Task: estimate the rev-vdW-DF2 result for tetragonal CaSbTe₂F (P4/nmm).
Answer: density 5.373 g/cm³, mean distance to the nearest neighbour 2.698 Å, lattice constant a 4.210 Å, lattice constant c 15.20 Å and mean distance from the Te site to its first shell of neighbours 2.983 Å

Task: estimate the r²SCAN result for rhombohedral Nb₄W₂CoPt (R3̄m).
Answer: density 12.61 g/cm³, mean distance to the nearest neighbour 2.723 Å, lattice constant a 4.525 Å, lattice constant c 22.13 Å and mean distance from the Pt site to its 8 nearest neighbours 2.802 Å

Task: estimate the GGA-PBEsol result for MgY2Se4 (Fmm2) (remark: doubtful: a label or description may not fit the structure that was computed).
Answer: density 4.851 g/cm³ and mean distance to the nearest neighbour 2.729 Å

Task: estimate the GGA-PBEsol result for Hf2CrRh (P4/mmm).
Answer: density 13.06 g/cm³, mean distance to the nearest neighbour 2.752 Å, lattice constant a 3.185 Å, lattice constant c 6.414 Å and mean distance from the Hf site to its 14 nearest neighbours 2.948 Å

Q: What does r²SCAN give for hexagonal BaHfSe₃ (P6₃/mmc)?
A: The density is 6.427 g/cm³, the mean distance to the nearest neighbour is 2.846 Å, the lattice constant a is 7.201 Å, the lattice constant c is 6.360 Å and the mean distance from the Hf site to its 6 nearest neighbours is 2.657 Å.

Task: estimate the GGA-PBEsol result for monoclinic Co₄Ni₃Pd (P2/m).
Answer: density 9.778 g/cm³, mean distance to the nearest neighbour 2.443 Å, lattice constant a 4.347 Å, lattice constant b 2.498 Å, lattice constant c 8.231 Å and β of the conventional cell 99.99 °

Task: estimate the GGA-PBEsol result for monoclinic Fe₂Pt₂MnNi₂ (C2/m).
Answer: density 12.88 g/cm³, mean distance to the nearest neighbour 2.564 Å, lattice constant a 8.301 Å, lattice constant b 3.623 Å, lattice constant c 5.836 Å and β of the conventional cell 97.79 °

Q: What does GGA-PBEsol give for ScCo2Al5 (I4/mmm)?
A: The density is 4.335 g/cm³, the mean distance to the nearest neighbour is 2.482 Å, the lattice constant a is 3.954 Å, the lattice constant c is 14.59 Å and the mean distance from the Sc site to its 12 nearest neighbours is 2.897 Å.

Q: What does r²SCAN give for orthorhombic Au₂Cu₂SnBi (Cmcm)?
A: The density is 12.24 g/cm³, the mean distance to the nearest neighbour is 2.692 Å, the lattice constant a is 6.005 Å, the lattice constant b is 12.76 Å and the lattice constant c is 6.010 Å.

Task: estimate the HSE06+D3 result for monoclinic C₄H₆N₂Se₃ (P2₁/c).
Answer: density 2.543 g/cm³, mean distance to the nearest neighbour 1.300 Å, lattice constant a 9.775 Å, lattice constant b 22.68 Å, lattice constant c 7.743 Å and β of the conventional cell 103.9 °

Q: What does r²SCAN give for tetragonal ordered Sc₀.₈In₀.₂N (I4/m)?
A: The density is 5.168 g/cm³, the mean distance to the nearest neighbour is 2.215 Å, the lattice constant a is 7.188 Å, the lattice constant c is 4.536 Å and the mean distance from the In site to its 6 nearest neighbours is 2.319 Å.

Q: What does r²SCAN give for Ba2GaO4 (I4/mmm)?
A: The density is 6.340 g/cm³, the mean distance to the nearest neighbour is 2.210 Å, the lattice constant a is 4.026 Å, the lattice constant c is 13.20 Å and the mean distance from the Ga site to its 6 nearest neighbours is 2.008 Å.

Task: estimate the GGA-PBEsol result for cubic W₄NiGaS₈ (F4̄3m).
Answer: density 7.855 g/cm³, mean distance to the nearest neighbour 2.225 Å, lattice constant a 9.821 Å and mean distance from the W site to its 6 nearest neighbours 2.455 Å

Task: estimate the r²SCAN+D3(BJ) result for trigonal MoW₃S₇Te (P3m1).
Answer: density 7.375 g/cm³, mean distance to the nearest neighbour 2.433 Å, lattice constant a 3.209 Å, lattice constant c 25.23 Å and mean distance from the Mo site to its 6 nearest neighbours 2.410 Å

Task: estimate the r²SCAN result for hexagonal Ni₃Sb (P6₃/mmc).
Answer: density 9.844 g/cm³, mean distance to the nearest neighbour 2.565 Å, lattice constant a 5.231 Å, lattice constant c 4.240 Å and mean distance from the Sb site to its 12 nearest neighbours 2.621 Å

Task: estimate the r²SCAN result for orthorhombic WO₂ (Pbcn).
Answer: density 10.88 g/cm³, mean distance to the nearest neighbour 2.003 Å, lattice constant a 4.905 Å, lattice constant b 5.696 Å, lattice constant c 4.718 Å and mean distance from the W site to its 6 nearest neighbours 2.028 Å
In the lab, WO2 (MoO2 type, monoclinic, P21/c) shows a density of 10.82 g/cm³ (X-ray).